{"formula": "CsO3Cl", "sg": "R3m", "case": "on the lattice of RbO3Cl", "xc": "DFT-r2SCAN", "average nearest-neighbor distance [Å]": 1.813, "avg. NN distance at the Cs site (9 neighbors) [Å]": 3.097}